[DFT-PBEsol] trigonal LaAl2SiSn (P3m1): basal-plane ρλ = 14.02 10⁻¹⁶ Ω m², VRH Poisson's ratio = 0.326, longitudinal sound velocity vl (polycrystalline) = 4.644 km/s, transverse elastic wave velocity in the polycrystal = 2.360 km/s, Debye temperature from elastic constants = 273.7 K
[DFT-r2SCAN] CaZrPbO5 (P-1) (remark: without LO-TO splitting): top zone-centre optical mode = 704 cm^-1
[DFT-r2SCAN] orthorhombic Sc2TiRu3Si3 (Amm2): formation enthalpy = -0.96 eV atom⁻¹
[DFT-r2SCAN] tetragonal TiIrAl5 (P4/mmm): volume per atom = 16.1 Å³ per atom